DFT results

crystal & space group & theory & result \\
\hline
ordered Mg0.5Zn4.5Ag & R-3m & r2SCAN meta-GGA & interband imaginary permittivity ε″ at 0.5 eV 53; interband imaginary permittivity ε″ at 0.75 eV 38; interband imaginary permittivity ε″ at 1 eV 49; interband imaginary permittivity ε″ at 1.25 eV 64; interband imaginary permittivity ε″ at 1.5 eV 65; interband imaginary permittivity ε″ at 2 eV 35 \\
Rh3Zn4 & R-3 & r2SCAN meta-GGA & interband imaginary permittivity ε″ at 3 eV 11; interband imaginary permittivity ε″ at 5 eV 7.3 \\
Ba2Pd3AuGa4 & P-4m2 & r2SCAN meta-GGA & interband imaginary permittivity ε″ at 0.5 eV 95; interband imaginary permittivity ε″ at 0.75 eV 52; interband imaginary permittivity ε″ at 1 eV 35; interband imaginary permittivity ε″ at 1.25 eV 26; interband imaginary permittivity ε″ at 1.5 eV 26; interband imaginary permittivity ε″ at 2 eV 13 \\
Ca2MgPt4Ge3 & P-4m2 & r2SCAN meta-GGA & interband imaginary permittivity ε″ at 0.5 eV 91; interband imaginary permittivity ε″ at 0.75 eV 44; interband imaginary permittivity ε″ at 1 eV 25; interband imaginary permittivity ε″ at 1.25 eV 23; interband imaginary permittivity ε″ at 1.5 eV 20; interband imaginary permittivity ε″ at 2 eV 10 \\
MgPd6Sb2 & C2/m & r2SCAN meta-GGA & interband imaginary permittivity ε″ at 0.5 eV 69; interband imaginary permittivity ε″ at 0.75 eV 41; interband imaginary permittivity ε″ at 1 eV 34; interband imaginary permittivity ε″ at 1.25 eV 26; interband imaginary permittivity ε″ at 1.5 eV 17; interband imaginary permittivity ε″ at 2 eV 11 \\
Ba2Au3Al4Ge & P-4m2 & r2SCAN meta-GGA & interband imaginary permittivity ε″ at 3 eV 11; interband imaginary permittivity ε″ at 5 eV 5.5 \\
Cu4SiP10 & R3m & r2SCAN meta-GGA & interband imaginary permittivity ε″ at 3 eV 15; interband imaginary permittivity ε″ at 5 eV 14 \\
MoMn2GeN & P4/mmm & r2SCAN meta-GGA & interband imaginary permittivity ε″ at 0.5 eV 62; interband imaginary permittivity ε″ at 0.75 eV 38; interband imaginary permittivity ε″ at 1 eV 36; interband imaginary permittivity ε″ at 1.25 eV 29; interband imaginary permittivity ε″ at 1.5 eV 27; interband imaginary permittivity ε″ at 2 eV 20 \\
Sc3Pd2Al7 & R-3m & r2SCAN meta-GGA & interband imaginary permittivity ε″ at 3 eV 15; interband imaginary permittivity ε″ at 5 eV 8.4 \\
PdPtCuGe & F-43m & r2SCAN meta-GGA & interband imaginary permittivity ε″ at 3 eV 7.4; interband imaginary permittivity ε″ at 5 eV 6.2 \\
SrCuP & P63/mmc & r2SCAN meta-GGA & interband imaginary permittivity ε″ at 0.5 eV 0.01; interband imaginary permittivity ε″ at 0.75 eV 0.01; interband imaginary permittivity ε″ at 1 eV 0.05; interband imaginary permittivity ε″ at 1.25 eV 0.05; interband imaginary permittivity ε″ at 1.5 eV 0.14; interband imaginary permittivity ε″ at 2 eV 8.0 \\
TiTa3Ga2C2 & P3m1 & r2SCAN meta-GGA & interband imaginary permittivity ε″ at 3 eV 18; interband imaginary permittivity ε″ at 5 eV 12 \\
AlB2-type TiB2 & P6/mmm & r2SCAN meta-GGA & interband imaginary permittivity ε″ at 0.5 eV 46; interband imaginary permittivity ε″ at 0.75 eV 45; interband imaginary permittivity ε″ at 1 eV 39; interband imaginary permittivity ε″ at 1.25 eV 34; interband imaginary permittivity ε″ at 1.5 eV 30; interband imaginary permittivity ε″ at 2 eV 23 \\
Ta14NbAl & Cmmm & r2SCAN meta-GGA & interband imaginary permittivity ε″ at 3 eV 15; interband imaginary permittivity ε″ at 5 eV 14 \\
Hf3Zr3CuSb2 & P-62m & r2SCAN meta-GGA & interband imaginary permittivity ε″ at 3 eV 13; interband imaginary permittivity ε″ at 5 eV 8.9 \\
Cu3Sn & R-3m & r2SCAN meta-GGA & interband imaginary permittivity ε″ at 0.5 eV 137; interband imaginary permittivity ε″ at 0.75 eV 82; interband imaginary permittivity ε″ at 1 eV 55; interband imaginary permittivity ε″ at 1.25 eV 41; interband imaginary permittivity ε″ at 1.5 eV 37; interband imaginary permittivity ε″ at 2 eV 26 \\
Hf5Zr2Co2Pd & P4/mbm & r2SCAN meta-GGA & interband imaginary permittivity ε″ at 3 eV 15; interband imaginary permittivity ε″ at 5 eV 9.9 \\
Pd3CuZn2 & P4/mmm & r2SCAN meta-GGA & interband imaginary permittivity ε″ at 3 eV 9.6; interband imaginary permittivity ε″ at 5 eV 5.9 \\
NaMo3Se3 & P63/m & r2SCAN meta-GGA & interband imaginary permittivity ε″ at 0.5 eV 0.00; interband imaginary permittivity ε″ at 0.75 eV 0.00; interband imaginary permittivity ε″ at 1 eV 0.01; interband imaginary permittivity ε″ at 1.25 eV 0.10; interband imaginary permittivity ε″ at 1.5 eV 4.3; interband imaginary permittivity ε″ at 2 eV 4.3 \\
Rh5PdAl6 & Immm & r2SCAN meta-GGA & interband imaginary permittivity ε″ at 0.5 eV 59; interband imaginary permittivity ε″ at 0.75 eV 29; interband imaginary permittivity ε″ at 1 eV 20; interband imaginary permittivity ε″ at 1.25 eV 17; interband imaginary permittivity ε″ at 1.5 eV 15; interband imaginary permittivity ε″ at 2 eV 11 \\
La5Ga4 & C2/m & r2SCAN meta-GGA & interband imaginary permittivity ε″ at 3 eV 8.5; interband imaginary permittivity ε″ at 5 eV 9.2 \\
Pd15CuBi4 & P4/mmm & r2SCAN meta-GGA & interband imaginary permittivity ε″ at 0.5 eV 65; interband imaginary permittivity ε″ at 0.75 eV 57; interband imaginary permittivity ε″ at 1 eV 52; interband imaginary permittivity ε″ at 1.25 eV 41; interband imaginary permittivity ε″ at 1.5 eV 38; interband imaginary permittivity ε″ at 2 eV 35 \\
La3IrIn2 & Cmmm & r2SCAN meta-GGA & interband imaginary permittivity ε″ at 3 eV 11; interband imaginary permittivity ε″ at 5 eV 7.4 \\
Mg3ZrIn4 & I4/mmm & r2SCAN meta-GGA & interband imaginary permittivity ε″ at 0.5 eV 78; interband imaginary permittivity ε″ at 0.75 eV 56; interband imaginary permittivity ε″ at 1 eV 40; interband imaginary permittivity ε″ at 1.25 eV 39; interband imaginary permittivity ε″ at 1.5 eV 37; interband imaginary permittivity ε″ at 2 eV 31 \\